First-principles data

mBEEF predicts that CdSr<sub>5</sub>O<sub>6</sub> [C2/m] (remark: doubtful) has a hole mass (harmonic mean over directions) of 2.459 m_e.
LDA gives Zn<sub>4</sub>CdMgSe<sub>4</sub>STe [P1] a hole mass (harmonic mean over directions) of 0.272 m_e.
PBEsol gives Sn<sub>2</sub>CaK<sub>2</sub>S<sub>4</sub> [C2/m] a hole mass (harmonic mean over directions) of 0.717 m_e, a shear modulus (Hill average) of 11.10 GPa, a Young's modulus (Hill average) of 28.06 GPa, a Poisson's ratio (Hill average) of 0.264 and a longitudinal speed of sound in a polycrystal of 3.408 km/s.
SCAN+rVV10 gives Zn<sub>5</sub>CdMgSe<sub>7</sub> [R3m] a hole mass (harmonic mean over directions) of 0.427 m_e.
HSE06 predicts that BiSbS2O2 [Cmcm] has a hole mass (harmonic mean over directions) of 0.685 m_e.
PBEsol gives RbCN [Pmmn] a hole mass (harmonic mean over directions) of 3.352 m_e, a shear modulus (Hill average) of 4.32 GPa, a Young's modulus (Hill average) of 11.82 GPa, a Poisson's ratio (Hill average) of 0.368 and a longitudinal speed of sound in a polycrystal of 2.930 km/s.
MS0 predicts that LaSr<sub>2</sub>NaTe<sub>4</sub> [P2/m] has a hole mass (harmonic mean over directions) of 0.568 m_e.
r2SCAN predicts that K2NaSc3Se6 [Cm] (remark: doubtful) has a hole mass (harmonic mean over directions) of 0.467 m_e.
LDA predicts that InRbO<sub>2</sub> [R-3m] (remark: doubtful) has a hole mass (harmonic mean over directions) of 1.324 m_e.
PBEsol+D3 predicts that Ca4MgZnO6 [C2/m] (remark: doubtful) has a hole mass (harmonic mean over directions) of 1.420 m_e.
r²SCAN+D4+SOC predicts that ZnCu<sub>2</sub>SiS<sub>2</sub>Te<sub>2</sub> [C2] has a hole mass (harmonic mean over directions) of 0.420 m_e.
LDA gives Mg<sub>2</sub>Sr<sub>3</sub>BaP<sub>4</sub> [Cm] a hole mass (harmonic mean over directions) of 0.475 m_e.
BLYP predicts that RbClF [I4/mmm] (remark: doubtful) has a hole mass (harmonic mean over directions) of 4.506 m_e.
r2SCAN predicts that Li2MgCdBiSb [Pmm2] has a hole mass (harmonic mean over directions) of 0.143 m_e.
PBEsol gives SiSnGe<sub>2</sub>O<sub>8</sub> [Imm2] a hole mass (harmonic mean over directions) of 1.318 m_e, a shear modulus (Hill average) of 122.9 GPa, a Young's modulus (Hill average) of 312.8 GPa, a Poisson's ratio (Hill average) of 0.273 and a longitudinal speed of sound in a polycrystal of 8.103 km/s.
TM predicts that InTlRb<sub>2</sub>O<sub>4</sub> [P2/m] (remark: doubtful) has a hole mass (harmonic mean over directions) of 1.240 m_e.